DFT results

MoRu5Ta2W2 (space group P2/m), neutral Ru vacancy (next to 2 Mo, 5 Ru, 2 Ta and 4 W), 30-atom cell | r2SCAN meta-GGA | mean outward relaxation of the nearest neighbours around the defect -0.053 Å | largest atomic shift in the host crystal 0.140 Å
MgS5Se3Zn7 (space group Cm), neutral S vacancy (site 2 of 5), 32-atom cell | r2SCAN meta-GGA | mean outward relaxation of the nearest neighbours around the defect -0.103 Å | largest atomic shift in the host crystal 0.757 Å
CuV3 (space group Pm-3n), neutral vanadium on the Cu site, 32-atom cell | DFT (PBEsol) | mean outward relaxation of the nearest neighbours around the defect -0.004 Å | largest atomic shift in the host crystal 0.016 Å
ordered Ta5Ge2.5Si0.5 (space group F222), neutral Ge vacancy (10-fold site), 32-atom cell | r2SCAN meta-GGA | mean outward relaxation of the nearest neighbours around the defect -0.044 Å | largest atomic shift in the host crystal 0.074 Å
Al3As3Ga4P4 (space group Cm), neutral P on the Ga site (site 3 of 4), 42-atom cell | HSE06 hybrid DFT | mean outward relaxation of the nearest neighbours around the defect 0.048 Å | largest atomic shift in the host crystal 0.224 Å
chalcopyrite AgAlS2, neutral Ag vacancy, 40-atom cell | r2SCAN meta-GGA | mean outward relaxation of the nearest neighbours around the defect -0.118 Å | largest atomic shift in the host crystal 0.132 Å
Cd5HgMg2Te8 (space group Cm), neutral Hg on the Te site (site 1 of 6), 32-atom cell | r2SCAN meta-GGA | mean outward relaxation of the nearest neighbours around the defect -0.069 Å | largest atomic shift in the host crystal 1.206 Å
Mg2Cd5ZnS8 (space group Cm), neutral S vacancy (site 6 of 8), 32-atom cell | HSE06 hybrid DFT | mean outward relaxation of the nearest neighbours around the defect -0.240 Å | largest atomic shift in the host crystal 0.571 Å
AlAs2In3Sb2 (space group Fmm2), neutral As on the Al site, 32-atom cell | r2SCAN meta-GGA | mean outward relaxation of the nearest neighbours around the defect 0.109 Å | largest atomic shift in the host crystal 0.221 Å
AgAl2Au2La (space group P-3m1), neutral Au on the Al site, 24-atom cell | r2SCAN meta-GGA | mean outward relaxation of the nearest neighbours around the defect 0.055 Å | largest atomic shift in the host crystal 0.164 Å
Sb2TiV5 (space group P-4m2), neutral vanadium on the Ti site, 32-atom cell | r2SCAN meta-GGA | mean outward relaxation of the nearest neighbours around the defect -0.017 Å | largest atomic shift in the host crystal 0.051 Å
C2CrTi (space group P6_3/mmc), neutral C vacancy, 32-atom cell | r2SCAN meta-GGA | mean outward relaxation of the nearest neighbours around the defect 0.017 Å | largest atomic shift in the host crystal 0.095 Å
Ge3SSeTe (space group Cm), neutral S-on-Se antisite, 24-atom cell | DFT (PBEsol) | mean outward relaxation of the nearest neighbours around the defect -0.047 Å | largest atomic shift in the host crystal 0.092 Å
Cu2O4Sc (space group I4_1/a), neutral Sc vacancy, 28-atom cell | r2SCAN meta-GGA | mean outward relaxation of the nearest neighbours around the defect 0.204 Å | largest atomic shift in the host crystal 0.267 Å
CaLaPt4Sn2 (space group P-6m2), neutral La vacancy, 32-atom cell | r2SCAN meta-GGA | mean outward relaxation of the nearest neighbours around the defect -0.065 Å | largest atomic shift in the host crystal 0.648 Å
K2Se3Sn (space group P-1), neutral K vacancy (6-fold site), 36-atom cell | HSE06 hybrid DFT | mean outward relaxation of the nearest neighbours around the defect 0.016 Å | largest atomic shift in the host crystal 0.754 Å